Simulation summary

We ran AM05 on the (11-20) surface of ordered Mg<sub>0.8</sub>Cd<sub>0.2</sub>Se in R3m (6.4 Å thick film) and found that its IP is 5.70 eV. When the (11-20) surface of Al2NP in P3m1 (5.2 Å film) is calculated with hybrid DFT (HSE06), the IP is 5.86 eV. We ran revPBE on the (11-20) surface of ordered Cd<sub>0.5</sub>Zn<sub>0.5</sub>S in P3m1 (3.9 Å thick film) and found that its IP is 6.16 eV. When the (110) surface of cubic BAs in F-43m (11.9 Å film) is calculated with DFT (r2SCAN), the IP is 5.31 eV. We ran DFT (r2SCAN) on the (110) surface of zinc-blende BiGa (11.2 Å thick film) and found that its IP is 4.11 eV. When the (11-20) surface of CdMgAsCl in P3m1 (6.6 Å thick film) is calculated with hybrid DFT (HSE06), the IP is 5.50 eV. We ran DFT-PBE on the (111) surface of Cs2TiCl6 in Fm-3m (11.8 Å film) and found that its IP is 6.61 eV. We ran DFT-PBE on the (11-20) surface of ordered GaAs<sub>0.5</sub>Sb<sub>0.5</sub> in R3m (10.4 Å thick film) and found that its IP is 4.64 eV. We ran DFT (r2SCAN) on an ultrathin sheet of Ge<sub>3</sub>H (H → Cl in the outermost H layer) and found that its IP is 6.09 eV. When an ultrathin sheet of ordered SnS<sub>1.5</sub>Se<sub>0.5</sub> in Cm (N = 2 layers) is calculated with hybrid DFT (HSE06), the IP is 6.78 eV. We ran DFT (r2SCAN) on the (110) surface of half-Heusler RuNbSb in F-43m (8.7 Å thick film) and found that its IP is 4.27 eV. We ran DFT (LDA) on an ultrathin sheet of Bi<sub>2</sub>Te<sub>2</sub>Se and found that its IP is 5.69 eV.